DFT results

r2SCAN run on NaReSiO6 (R-3) finished: magnetic moment = 0.00 μB/atom
r2SCAN run on trigonal ZrGaAuO4 (P31m) finished: magnetic moment = 0.00 μB/atom
r2SCANh run on monoclinic OsCrO4 (P21/c) finished: largest atomic moment = 2.34 μB, magnetisation = 0.00 T
r2SCAN run on tetragonal Zn2PtPd (I4/mmm) finished: formation energy = -0.61 eV/atom
r2SCAN run on orthorhombic TaTiAlN4 (Imma) finished: theoretical band gap = 0.29 eV
r2SCAN+rVV10 run on La2ZnNiS5 (Pnma) finished: volume = 20.0 Å³/atom
r2SCAN run on orthorhombic CuNi2Mo (Pmmn) finished: density = 9.66 g/cm³, energy above competing phases = 11 meV/atom, cohesive energy = 4.73 eV/atom, states at Fermi level = 0.59 per eV per atom
r2SCAN+U run on monoclinic VMgO2 (C2/m) finished: formation energy = -2.55 eV/atom
r2SCAN+U run on triclinic GaInNi2O5 (P-1) finished: volume = 10.9 Å³/atom
r2SCAN run on tetragonal Al3Cr (I4/mmm) finished: density = 3.75 g/cm³, cohesive energy = 3.77 eV/atom, states at Fermi level = 0.271 per eV per atom
r2SCAN run on tetragonal IrBa3O5 (P4/mbm) (remark: the magnetic order is undecided) finished: largest atomic moment = 0.46 μB, magnetisation = 0.08 T, size of the spin polarisation at Fermi level = 66 %, lead of parallel spins over the best other order = 0.0 meV per magnetic atom
r2SCAN+rVV10 run on Sn3NbTe5 (P1) finished: formation energy = -0.35 eV/atom
r2SCAN run on orthorhombic NbPO5 (Ima2) finished: formation energy = -2.43 eV/atom
r2SCAN run on orthorhombic InWBa3P4 (P212121) finished: magnetic moment = 0.00 μB/atom
PBEsol run on tetragonal Mn4Ti5 (I4/mmm) finished: formation energy = -0.21 eV/atom
r2SCAN run on orthorhombic GaZnCuS3 (C2221) finished: density = 4.32 g/cm³, energy above competing phases = 3 meV/atom, cohesive energy = 3.64 eV/atom